DFT results

rVV10 predicts that a nanosheet of ScInS₃ (P2₁/m, #11) (1 layer thick) has a hole mass (harmonic mean over directions) of 0.441 m_e.

HSEsol gives the (110) surface of Sr3Pt4Ge2 (C2/m) (7.9 Å film) a theoretical band gap of 0.00 eV.

GGA-PBEsol gives VCrFe₄Pt₁₈ (I4/mmm, #139) (remark: not the ground state) a volume of 14.4 Å³/atom.

r²SCAN predicts that an aluminum-on-cadmium substitution (next to 3 S and 1 Se) in Mg₃Cd₃S₂Se₄ (P3m1, #156) (1 out of 12) has a lattice constant a of 4.220 Å, a lattice constant c of 20.45 Å, a mean distance from the doped site to its 4 nearest neighbours of 2.346 Å and a change in volume per atom of -0.346 %.

GGA-PBEsol predicts that Sn substituting for Ga in AgCd2GaTe4 (I-42m) (1 in 4) has a substitution energy of 0.91 eV.

GGA-PBEsol gives the (110) Mg₅ZnGa₄ surface (P4/mmm, #123) (4.7 Å slab) a work function of 3.98 eV.

BEEF-vdW predicts that a neutral carbon vacancy (site 3 of 3) in Ti₃C₂O (C2/m, #12) (36-atom supercell) has a density of states within about 0.4 eV of the Fermi level of 0.402 states/eV per atom.

SevenNet-0 (machine-learned potential) gives a chlorine-on-oxygen substitution (next to 2 Cu) in Ca₂CuO₃ (Immm, #71) (1 out of 15) a substitution energy of 2.22 eV.

PET-OMat-S (machine-learned potential) gives K₂Sb₂STe₃ (P1, #1) a bulk modulus of 11 GPa.

MACE-MPA-0 (machine-learned potential) predicts that MgCu₄P₂ (P4₂/mnm, #136) has a formation energy of -0.21 eV/atom.

MACE-MPA-0 (machine-learned potential) predicts that ZrCo6Si6 (P6/mmm) (remark: without LO-TO splitting) has a highest zone-center phonon of 418 cm-1.

TM predicts that TaW2Mo5 (I4/mmm) has a volume of 15.9 Å³/atom.